First-principles data

| Compound | System | Theory | Minimum O-Ti distance between adsorbate O and surface Ti [Å] |
|---|---|---|---|
| OH on clean TiN(100) | coverage 0.86 per nm², intact | vdW-DF2 | 1.89 |